Calculated properties

| Compound | Symmetry | System | Functional | Remark | Electron effective mass [m0] |
|---|---|---|---|---|---|
| ordered OsGe0.25Si0.75 | R3 | -3% isotropic strain within the (11-20) plane | LDA | doubtful: the gap is so narrow that the bands may be inverted | 0.76 |